Computed values

Within DFT-HSE06, an O vacancy near the interface of GeO2 on Ge(110) (0.6 Å into the amorphous GeO2 from interface 1, at a site bonded to 2 Ge) (remark: one site in one model; shallow levels aren't counted) is found to have a thermodynamically stable charge state across the entire band gap of Ge of 0.00 e. Ni on Sn's site in rutile SnO2 in P42/mnm (charge -1, spin 3/2, about D2h symmetry, nucleus: O with 1 Ni at 2.01 Å and 2 Sn at 2.05 Å, 2.01 Å from the atom with the most spin, mean of 2 alike) was studied in r2SCAN on HSE06 geometries (remark: the ground state is unsure), where its quadrupolar coupling constant χ of oxygen-17 equals 5.40 MHz and its site spin magnetisation (Voronoi-cell integration) equals 0.157 electrons.